Simulation summary

compound & space group & system & theory & direction-averaged surface stress (tensile positive) [N/m] \\
\hline
Zr$_5$Al$_3$ (10$\bar{1}$1) & P6$_3$/mcm & top layer Zr, then Al & r2SCAN meta-GGA & 1.3 \\